Calculated properties

| Crystal | Space group | System | Method | Result |
|---|---|---|---|---|
| NiGa2O4 | R3m | +2.25% uniaxial deformation along [0001] | PET-OMat-S (machine-learned potential) | energy relative to the unstrained cell 3.839 meV/atom; uniaxial stress, positive in tension 5.187 GPa |
| Mg4As2O9 | P-3c1 | ε_biax = -1.2% in the (0001) plane | GGA-PBE | energy relative to the unstrained cell 3.436 meV/atom; mean in-plane stress, positive in tension -4.572 GPa |
| cubic CsPbF3 | Pm-3m | +1.5% biaxial strain in the (001) plane, other dimensions held | PBE+D3(BJ) | energy relative to the unstrained cell 2.369 meV/atom; mean in-plane stress, positive in tension 1.426 GPa |
| HfTi3O8 | Cmmm | +1% uniaxial deformation along [100] | PET-OMAD-S (machine-learned potential) | energy relative to the unstrained cell 1.263 meV/atom; uniaxial stress, positive in tension 3.706 GPa |
| ScCu2InO4 | C2/m | ε_biax = -2% in the (001) plane | PET-OMAD-S (machine-learned potential) | energy relative to the unstrained cell 7.877 meV/atom; mean in-plane stress, positive in tension -4.620 GPa |
| Nowotny–Juza LiZnP | - | +1% axial strain along [001] at fixed cross-section | PET-OMat-S (machine-learned potential) | energy relative to the unstrained cell 0.666 meV/atom; uniaxial stress, positive in tension 1.341 GPa |
| chalcopyrite ZnSnP2 | - | -1.5% uniaxial deformation along [001] | GGA-PBEsol | energy relative to the unstrained cell 1.186 meV/atom; uniaxial stress, positive in tension -1.081 GPa |
| TaW | Cmmm | +3% axial strain along [100] at fixed cross-section | EAM (force field) | energy relative to the unstrained cell 15.71 meV/atom; uniaxial stress, positive in tension 9.636 GPa |
| KLaTi2O6 | I-42m | +3% biaxial strain in the (001) plane, other dimensions held | GGA-PBEsol | energy relative to the unstrained cell 26.29 meV/atom; mean in-plane stress, positive in tension 11.13 GPa |
| cubic LaAlO3 | - | ε_biax = +2% in the (001) plane | PET-OMat-S (machine-learned potential) | energy relative to the unstrained cell 9.063 meV/atom; mean in-plane stress, positive in tension 6.358 GPa |
| Mo4SSe3Te4 | Pm | -2.4% axial strain along [010] at fixed cross-section | r²SCAN+rVV10 | energy relative to the unstrained cell 7.129 meV/atom; uniaxial stress, positive in tension -4.157 GPa |
| Mo4SSe7 | Pm | +3% biaxial (001) strain at constant perpendicular cell length | PET-MAD-S 1.6+D3(BJ) (machine-learned potential) | energy relative to the unstrained cell 21.11 meV/atom; mean in-plane stress, positive in tension 5.339 GPa |
| HfZrO4 | Cmmm | +6.75% shear strain between [100] and [010] | SevenNet-l3i5+D3(BJ) (machine-learned potential) | energy relative to the unstrained cell 5.810 meV/atom; shear stress 2.162 GPa |
| Hg6SeS2Te3 | P31m | -2.25% biaxial strain in the (10-10) plane | Stillinger-Weber (force field) | energy relative to the unstrained cell 6.668 meV/atom; mean in-plane stress, positive in tension -1.629 GPa |
| In3Al3AsSb5 | Pmm2 | +2% biaxial strain in the (001) plane, other dimensions held | GGA-PBEsol | energy relative to the unstrained cell 8.286 meV/atom; mean in-plane stress, positive in tension 2.068 GPa |
| SrCaTi2O6 | I-42m | -3.6% biaxial (001) strain at constant perpendicular cell length | MACE-MPA-0 (machine-learned potential) | energy relative to the unstrained cell 39.54 meV/atom; mean in-plane stress, positive in tension -16.11 GPa |